First-principles data

B3LYP-D4/C-PCM gives the second activated complex formed when an aqueous HF2⁻ ion cleaves the silicon–tin bond of the SiGeSn model compound SiH2(OH)-SnH3 (3 further explicit waters, etchant at 1 mol/L, associative path; at this point: Si-Sn breaks) a Si–Sn(leaving group) distance of 3.019 Å and an imaginary frequency (absolute value) of 51 cm^-1.